DFT results

Formula, System, Functional, Remark, Change in adsorption energy from the clean surface (positive if weaker) [eV]
Ru(acac)2(CO)2 adsorbed on Ru(10-15) precovered with 4.1 CH3 per nm², "1.69 nm² cell, acac: acetylacetonate", optB88-vdW//rev-vdW-DF2, the same calculation in rev-vdW-DF2 missed its lab check on clean surfaces; an adsorbed state may be short-lived, 0.99
"SiH₂I₂/C54-TiSi₂(111) (Si termination, F precoverage 15.4 nm⁻²)", A = 1.36 nm², RPBE//rev-vdW-DF2, the same calculation in rev-vdW-DF2 missed its lab check on clean surfaces; the surface itself rearranges; the layer rearranges into a lower form than its reference; a pose with a barely broken bond is lower; an adsorbed state may be short-lived; it may split as it lands; the layer has a lower arrangement that the search missed; may include a further rebuilding of the surface; it binds differently on the clean surface, -0.11
Ti(N(CH3)2)2Cl2 adsorbed on Al-terminated γ-TiAl(110) precovered with 3.7 CH3CH(CH2)CH3 per nm², A = 1.37 nm², RPBE//rev-vdW-DF2, the same calculation in rev-vdW-DF2 missed its lab check on clean surfaces; the surface itself rearranges; may include a further rebuilding of the surface; it binds differently on the clean surface, 0.68
H₂O adsorbed on the Rh(111) surface with 1.9 preadsorbed Cp ligands per nm², A = 1.57 nm², optB88-vdW//rev-vdW-DF2, the same calculation in rev-vdW-DF2 missed its lab check on clean surfaces; the clean surface's cell may differ in width; it binds differently on the clean surface, 0.06